- Ti3V2Mn3 in Immm: r2SCAN+DMFT at 600 K with a fixed double counting, paramagnetic, from the conductivity under 0.5 eV DMFT plasma frequency from the optical conductivity below 0.5 eV 4.98 eV
- (11-26)-oriented CaLu2Co9 surface in R-3m: DFT-r2SCAN electron work function 3.54 eV